Calculated properties

Ti_Al at the Σ3 (112)[1-10] STGB in CsCl-type NiAl, solute coverage of one atom per 0.80 nm²
functional: DFT-r2SCAN
remark: not checked against measurements
segregation energy from a substitutional site in bulk NiAl (negative if bound) (most stable site): -0.06 eV